Calculated properties

- SrCuCrTe3 in Cmcm: r²SCAN+rVV10 d ln M/d ln V 0.56, K 47.0 GPa
- Ba2MnZn2As2O2 in I4/mmm: r²SCAN d ln M/d ln V 0.15, K 63.2 GPa
- GaIr5V4 in #123: r²SCAN d ln M/d ln V 4.58, K 268 GPa
- FeMn3 in #25: r²SCAN d ln M/d ln V 0.62, K 90.2 GPa
- Ag3Zr2 in #129: r²SCAN d ln M/d ln V 0.87, K 118 GPa
- Y3MnGa3Ge2 in P-62m: r²SCAN d ln M/d ln V 0.74, K 82.5 GPa
- VTi2SbN in #63: r²SCAN d ln M/d ln V 2.42, K 141 GPa
- Bi2ZrSc3 in #115: r²SCAN d ln M/d ln V 2.68, K 73.7 GPa
- CoFe4Ge2 in #166: r²SCAN d ln M/d ln V 1.12, K 132 GPa
- Pt2Pd8Mn in #12: r²SCAN d ln M/d ln V 1.19, K 189 GPa
- Pt3CoY2Ge4 in #115: r²SCAN d ln M/d ln V 1.43, K 138 GPa
- Mn2Pr4As5 in #164: r²SCAN (remark: 4f moments left out) d ln M/d ln V 0.36, K 73.0 GPa
- Sn2CoLa5 in #55: r²SCAN d ln M/d ln V 4.60, K 45.3 GPa
- RhCrTi2 in #123: r²SCAN d ln M/d ln V 3.30, K 168 GPa
- Ni4As3SeS4 in #146: r²SCAN d ln M/d ln V 3.52, K 99.3 GPa
- GaMn5V4 in #123: r²SCAN d ln M/d ln V 1.37, K 89.3 GPa
- Rh7Sr4P6 in #229: r²SCAN d ln M/d ln V 1.48, K 95.1 GPa
- Al6Ru5Co in #71: r²SCAN d ln M/d ln V 10.7, K 202 GPa
- Ir2MnV in #123: r²SCAN d ln M/d ln V 1.78, K 238 GPa
- GaRuSc in #74: r²SCAN d ln M/d ln V 3.56, K 145 GPa
- CuY2B2 in #65: r²SCAN d ln M/d ln V 1.19, K 96.9 GPa
- Cu2Zr2Mg in #127: r²SCAN d ln M/d ln V 1.36, K 106 GPa
- Ti4Ni2In5 in P2/m: r²SCAN d ln M/d ln V 2.27, K 102 GPa
- Ga2CrV5 in #139: r²SCAN d ln M/d ln V 6.58, K 159 GPa
- CrB-type CoY: r²SCAN d ln M/d ln V 1.14, K 67.8 GPa
- AuLa2Sr in #99: r²SCAN d ln M/d ln V 2.67, K 25.1 GPa
- ZnNi6Sb in #187: r²SCAN d ln M/d ln V 4.52, K 186 GPa
- GaPdRhMn in #119: r²SCAN d ln M/d ln V 0.40, K 177 GPa
- NiMn3Ta2 in #166: r²SCAN d ln M/d ln V 1.89, K 144 GPa
- Ru3Se8 in #148: r²SCAN d ln M/d ln V 20.8, K 86.8 GPa
- CdNi4Y in #216: r²SCAN d ln M/d ln V 4.69, K 143 GPa
- Pt2O2F3 in #15: r²SCAN d ln M/d ln V 0.38, K 118 GPa